{"compound": "NiSi", "space_group": "Pnma, no. 62", "system": "defect pair of platinum and off-center carbon, each replacing one nickel atom,, MnP-type structure, 96-site supercell, pair separation 3.47 Å, ideal site separation 3.34 Å, 1 shared host neighbour(s), C coordinated by 4 Si and 1 Ni", "method": "r²SCAN", "shortest C-Si interatomic distance [Å]": 1.88, "C off-site displacement [Å]": 0.92}